DD-RSH-CAM predicts that interstitial Ar in wurtzite BeO (P63mc) has a distance from the Ar atom to its nearest neighbour, Be (charge 0) of 1.81 Å, a distance from the Ar atom to its nearest neighbour, Be (charge -2) of 2.00 Å and a distance from the Ar atom to its nearest neighbour, Be (charge -4) of 1.86 Å.